Compound  Space group  Theory  Result
monoclinic ordered AuAlSe1.5S0.5  C2, no. 5  r²SCAN  m_e* (DOS) 0.55 m₀; effective density of states in the conduction band at room temperature 1e+19 cm⁻³; energy separation to the next conduction band 0.10 eV; effective hole mass 1.5 m₀; m*_DOS,h 2.3 m₀; effective density of states for holes at room temperature 8.6e+19 cm⁻³
rhombohedral IrPbK3O6  R-3c, no. 167  r²SCAN  m_e* (DOS) 14 m₀; effective density of states in the conduction band at room temperature 1.3e+21 cm⁻³; E(next same-spin CB) − E(lowest CB) 0.00 eV; effective hole mass 0.66 m₀; m*_DOS,h 3.2 m₀; effective density of states for holes at room temperature 1.4e+20 cm⁻³
rhombohedral GaPb2NaBr6  R3, no. 146  r2SCAN+rVV10  m_e* (DOS) 3.4 m₀; effective density of states in the conduction band at room temperature 1.6e+20 cm⁻³; energy separation to the next conduction band 0.00 eV; effective hole mass 2.1 m₀; m*_DOS,h 2.0 m₀; effective density of states for holes at room temperature 7e+19 cm⁻³
tetragonal ordered Cd0.5Zn0.5SiAs2  I-4, no. 82  r²SCAN  m_e* (DOS) 0.11 m₀; effective density of states in the conduction band at room temperature 8.5e+17 cm⁻³; energy separation to the next conduction band 0.19 eV; effective hole mass 0.43 m₀; m*_DOS,h 0.58 m₀; effective density of states for holes at room temperature 1.1e+19 cm⁻³
triclinic PdBaH2Cl8  P-1, no. 2  r2SCAN+rVV10  m_e* (DOS) 10 m₀; effective density of states in the conduction band at room temperature 8.3e+20 cm⁻³; energy separation to the next conduction band 0.14 eV; effective hole mass 7.2 m₀; m*_DOS,h 8.4 m₀; effective density of states for holes at room temperature 6.1e+20 cm⁻³
orthorhombic RuZnTlF6  Imma, no. 74  r²SCAN  m_e* (DOS) 21 m₀; effective density of states in the conduction band at room temperature 2.4e+21 cm⁻³; E(next same-spin CB) − E(lowest CB) 1.20 eV; effective hole mass 7.3 m₀; m*_DOS,h 14 m₀; effective density of states for holes at room temperature 1.3e+21 cm⁻³
superhydrous phase B (Mg10Si3O18H4)  Pnnm, no. 58  r²SCAN  m_e* (DOS) 0.41 m₀; effective density of states in the conduction band at room temperature 6.5e+18 cm⁻³; energy separation to the next conduction band 0.81 eV; effective hole mass 5.8 m₀; m*_DOS,h 4.2 m₀; effective density of states for holes at room temperature 2.2e+20 cm⁻³
triclinic C10H9Cl2N3Zn  P-1, no. 2  r2SCAN+rVV10  m_e* (DOS) 7.0 m₀; effective density of states in the conduction band at room temperature 4.7e+20 cm⁻³; energy separation to the next conduction band 0.01 eV; effective hole mass 7.9 m₀; m*_DOS,h 7.3 m₀; effective density of states for holes at room temperature 5e+20 cm⁻³
monoclinic C8H8Br2  P2_1/c, no. 14  r2SCAN+rVV10  m_e* (DOS) 1.9 m₀; effective density of states in the conduction band at room temperature 6.4e+19 cm⁻³; energy separation to the next conduction band 0.12 eV; effective hole mass 4.7 m₀; m*_DOS,h 9.7 m₀; effective density of states for holes at room temperature 7.6e+20 cm⁻³
triclinic Hf2ON2  P1, no. 1  r²SCAN  m_e* (DOS) 0.69 m₀; effective density of states in the conduction band at room temperature 1.4e+19 cm⁻³; energy separation to the next conduction band 0.57 eV; effective hole mass 2.7 m₀; m*_DOS,h 5.5 m₀; effective density of states for holes at room temperature 3.2e+20 cm⁻³
trigonal bismuth tellurochloride (BiTeCl)  P3m1, no. 156  r2SCAN+rVV10  m_e* (DOS) 0.26 m₀; effective density of states in the conduction band at room temperature 3.3e+18 cm⁻³; energy separation to the next conduction band 0.91 eV; effective hole mass 0.97 m₀; m*_DOS,h 1.7 m₀; effective density of states for holes at room temperature 5.7e+19 cm⁻³
monoclinic C2H6Br2S  P2_1/c, no. 14  r2SCAN+rVV10  m_e* (DOS) 10 m₀; effective density of states in the conduction band at room temperature 8.3e+20 cm⁻³; energy separation to the next conduction band 0.00 eV; effective hole mass 4.7 m₀; m*_DOS,h 8.0 m₀; effective density of states for holes at room temperature 5.7e+20 cm⁻³